First-principles data

amorphous SiO2 with 1.4 free OH groups per square nanometre, reaction Si* + 2 AlCl3(g) → [2 Al in Si's place, with 2 Cl adsorbed]* + SiCl4(g) at a top Si atom (originally bonded to 4 O), periodic surface cell, 1.45 nm² in area | ωB97M-V//r²SCAN+rVV10 (remark: not checked against measurements; a state may be metastable; another Si also takes a fifth neighbour, which the equation doesn't show; one patch of a glass that a learned potential made; the site is in a strained three-membered ring; the surface is metastable, as it has a lower form) | reaction energy of the conversion -2.42 eV
bare hexagonal La2O3(0001), reaction La* + HfCl4(g) → [1 Hf in La's place, with 1 Cl adsorbed]* + LaCl3(g) at a top La atom (originally bonded to 6 O), 1.20 nm² cell | rev-vdW-DF2//r²SCAN+rVV10 (remark: not checked against measurements) | reaction energy of the conversion -0.45 eV
Cu2O(111) at zero adsorbate coverage, reaction Cu* + ZrCl4(g) → [1 Zr in Cu's place, with 3 Cl adsorbed]* + CuCl(g) at a top Cu atom (originally bonded to 1 O), periodic surface cell, 1.24 nm² in area | r²SCAN+rVV10 (remark: not checked against measurements; a state may be metastable) | reaction energy of the conversion -1.41 eV
clean anatase TiO2(101), reaction Ti* + 2 Zn(CH3)2(g) → [2 Zn in Ti's place]* + Ti(CH3)4(g) at a top Ti atom (originally bonded to 5 O), periodic surface cell, 1.55 nm² in area | rev-vdW-DF2//r²SCAN+rVV10 (remark: not checked against measurements) | reaction energy of the conversion 3.95 eV